Simulation summary

[r²SCAN] BaIr2Sn2 (I4/mmm), (100) face, 6.7 Å film: vacuum work function = 3.5 eV
[MS-PBEl] RuRh2 (I4/mmm), (001) surface, 5.7 Å film: vacuum work function = 4.6 eV
[LDA] MgHfNiCu (F-43m), (110) surface, 8.8 Å film: vacuum work function = 3.6 eV
[LDA] KFeAs (P4/nmm), (100) face, 9.6 Å film: vacuum work function = 2.7 eV
[vdW-DF2] Au3GeSb (P-1), (010) surface, 18.7 Å film: vacuum work function = 4.8 eV
[r²SCAN] ZrReSe4, two-dimensional (2D) nanosheet: vacuum work function = 5.5 eV
[LDA] SrCaInN (Cmcm), (001) face, 9.9 Å film: vacuum work function = 2.7 eV
[r²SCAN] Au3Ag2In2 (C2/m), (100) face, 11.8 Å film: vacuum work function = 4.4 eV
[r²SCAN] AuIn8 (I4/mmm), (100) surface, 19.6 Å film: vacuum work function = 3.9 eV
[r²SCAN+SOC] La2Au2Ga (P4/mbm), (100) face, 7.9 Å film: vacuum work function = 3.2 eV
[HSE06] Ni2AuIn2 (P4/mbm), (100) face, 13.7 Å film: vacuum work function = 4.2 eV
[GGA-PBEsol] V3W3N4 (P4mm), (110) face, 4.1 Å film: vacuum work function = 3.7 eV